Simulation summary

Calculations on NbAu5 [Cmmm] (+2% biaxial strain in the (001) plane, other dimensions held) with HSE06 hybrid DFT yield a computed bandgap energy of 0.00 eV.